r2SCAN+rVV10 predicts that C<sub>12</sub>H<sub>11</sub>Cl<sub>2</sub>HgNOS (P-1) has a mean Bader effective charge Q<sub>B</sub> of N of -0.71 e, a mean Bader effective charge Q<sub>B</sub> of H of 0.08 e, a mean Bader effective charge Q<sub>B</sub> of Hg of 0.89 e, a mean Bader effective charge Q<sub>B</sub> of C of 0.03 e, a mean Bader effective charge Q<sub>B</sub> of O of -0.64 e and a mean Bader effective charge Q<sub>B</sub> of S of 0.20 e.

DFT-r2SCAN gives VOF<sub>3</sub> (Cm) an electronic band gap at the r2SCAN level without SOC of 3.37 eV.

DFT-HSE06 gives Rb2BiPuS4 (P2/m) a theoretical band gap of 2.34 eV.

r2SCAN+rVV10 predicts that AmBr<sub>2</sub> (Pnma) has an absolute value of the spin moment μ<sub>S</sub> at the Am site (SOC included) of 6.47 μB and a total spin moment M<sub>spin</sub> with spin–orbit coupling (SOC) of 6.87 μB per formula unit.

r2SCAN+rVV10 shifted to the HSE06 gap gives CuC<sub>3</sub>H<sub>6</sub>S<sub>3</sub>I (P-1) a theoretical absorption onset relative to the band gap of 0.24 eV, an energy at which direct absorption first reaches 10 per micrometre of 2.83 eV, a linear absorption coefficient (direct transitions, 589 nm) of 0.00 per μm and a limiting efficiency of a 0.5-micrometre-thick solar cell based on the direct absorption spectrum of 12.0 %.

DFT-r2SCAN predicts that ScIrAu<sub>2</sub> (P4/mmm) has a ħω_p (intraband, unscreened) of 3.08 eV, a minimum unscreened plasma energy over polarizations of 2.66 eV, a lowest-energy plasmon of 11.68 eV, an α<sub>s</sub> (opaque sample) of 40 %, a VLT (10 nm film) of 10 % and a width of the energy range where the principal components of Re ε differ in sign of 0.00 eV.

r2SCAN+rVV10 gives Mn<sub>5</sub>Te<sub>8</sub> (P-3m1) a ρλ along the worst axis of 36.0 ×10⁻¹⁶ Ω m² and a charge-current spin polarization P<sub>j</sub> of 95 %.

DFT-HSE06 predicts that C<sub>9</sub>H<sub>16</sub>N<sub>3</sub>O<sub>2</sub>P (P2<sub>1</sub>) has a theoretical band gap of 5.19 eV.